| crystal | system | theory | result |
|---|---|---|---|
| fourth transition state in the aqueous cleavage of the Si-N bond of SiF3-N(SiH3)2 (a cluster model of silicon nitride) by F⁻ | 6 further explicit waters, etchant at 1 mol/L, associative path; at this point: Si-N breaks | ωB97M-V/SMD//B3LYP-D4 | Wiberg bond index of the Si–N bond to the leaving group 0.11; partial charge on the central Si from IAO population analysis 2.00 e; IAO charge q(N) of the leaving atom -1.16 e |
| first transition state in the aqueous cleavage of the Si-N bond of Si(OSiH3)2(NH2)-NHSiH3 (a cluster model of silicon oxynitride) by water (helped by NH3) | 3 further explicit waters, etchant at 1 mol/L, associative path; at this point: Si-O forms and H transfer | ωB97M-V/SMD//B3LYP-D4 | Wiberg bond index of the Si–N bond to the leaving group 0.76; partial charge on the central Si from IAO population analysis 1.76 e; IAO charge q(N) of the leaving atom -1.17 e; WBI of the forming Si–O bond 0.41 |
| first activated complex in the wet etching of the Si-N bond of silicon nitride cluster Si(NH₂)F₂-N(SiH₃)₂ by HF₂⁻ with NH₄⁺ in water | 3 further explicit waters, etchant at 1 mol/L, its parts already together, associative path; at this point: Si-F forms and H transfer | ωB97M-V/SMD//B3LYP-D4 | Wiberg bond index of the Si–N bond to the leaving group 0.78; partial charge on the central Si from IAO population analysis 1.92 e; IAO charge q(N) of the leaving atom -1.34 e; WBI of the forming Si–F bond 0.13 |
| the second intermediate in the aqueous cleavage of the Si-N bond of Si(NH2)2-NH in the ring Si(NH2)2NH(SiH2NH)3 (a cluster model of silicon nitride) by HF2⁻ | 3 further explicit waters, etchant at 1 mol/L, associative path; at this point: adduct | ωB97M-V/SMD//B3LYP-D4 | Wiberg bond index of the Si–N bond to the leaving group 0.37; partial charge on the central Si from IAO population analysis 1.76 e; IAO charge q(N) of the leaving atom -0.96 e; Wiberg bond order (WBO) of the new silicon–fluorine bond 0.48 |
| the fourth intermediate in the aqueous cleavage of the Si-N bond of Si(NH2)2-NH in the ring Si(NH2)2NH(SiH2NH)3 (a cluster model of silicon nitride) by acid hydrolysis with H3O⁺ | 3 further explicit waters, etchant at 1 mol/L, associative path; at this point: adduct | ωB97M-V/SMD//B3LYP-D4 | Wiberg bond index of the Si–N bond to the leaving group 0.44; partial charge on the central Si from IAO population analysis 1.74 e; IAO charge q(N) of the leaving atom -0.94 e; Wiberg bond order (WBO) of the new silicon–oxygen bond 0.74 |
| TS3 for H₃PO₄-assisted Si–N hydrolysis of SiF₃-NHSi(NH₂)₃ (Si3N4 cluster model) in water | 3 further explicit waters, etchant at 1 mol/L, associative path; at this point: H transfer | ωB97M-V/SMD//B3LYP-D4 | Wiberg bond index of the Si–N bond to the leaving group 0.59; partial charge on the central Si from IAO population analysis 1.99 e; IAO charge q(N) of the leaving atom -1.07 e |
| the second intermediate in the aqueous cleavage of the Si-N bond of Si(NH2)2(OH)-NHSiH3 (a cluster model of silicon nitride) by H3PO4 | 4 further explicit waters, etchant at 1 mol/L, associative path; at this point: adduct | ωB97M-V/SMD//B3LYP-D4 | Wiberg bond index of the Si–N bond to the leaving group 0.79; partial charge on the central Si from IAO population analysis 1.80 e; IAO charge q(N) of the leaving atom -1.19 e |
| the fifth intermediate in the aqueous cleavage of the Si-N bond of SiF2-NH in the ring SiF2NH(SiH2NH) (a cluster model of silicon nitride) by water (helped by H3PO4) | 3 further explicit waters, etchant at 1 mol/L, associative path; at this point: adduct | ωB97M-V/SMD//B3LYP-D4 | Wiberg bond index of the Si–N bond to the leaving group 0.43; partial charge on the central Si from IAO population analysis 1.85 e; IAO charge q(N) of the leaving atom -0.94 e |